DFT results

1. Pd2Cu2InSn (I4mm): vdW-DF-cx density of states N(E) averaged over approximately E<sub>F</sub> ± 0.2 eV 0.404 states/eV per atom
2. tetragonal Na<sub>2</sub>BaSrBi<sub>2</sub> (P-4m2): r2SCAN theoretical smallest valence-to-conduction band gap at the same k-point 1.285 eV
3. T′-phase La<sub>2</sub>CuO<sub>4</sub>: vdW-DF3-opt1 theoretical bandgap energy 0.00 eV
4. orthorhombic BaMg<sub>2</sub>S<sub>3</sub> (Immm): HSE06 theoretical bandgap energy 2.94 eV
5. tetragonal CdHgZn<sub>2</sub>Te<sub>4</sub> (P-4m2): PBEsol harmonic mean of the directional hole effective masses 0.097 m_0, G<sub>VRH</sub> 18.17 GPa, E<sub>VRH</sub> 48.13 GPa, elastic modulus C<sub>11</sub> 74.11 GPa, elastic modulus C<sub>12</sub> 24.41 GPa
6. tetragonal Be<sub>2</sub>SeTe (I-42d): vdW-DF-cx theoretical smallest valence-to-conduction band gap at the same k-point 2.162 eV
7. rhombohedral V<sub>3</sub>GaO<sub>6</sub> (R3): HSE06 maximum site-projected spin moment 1.670 Bohr magnetons
8. cubic HfAgCu<sub>4</sub> (F-43m): r2SCAN+SOC V/N 13.7 A^3/atom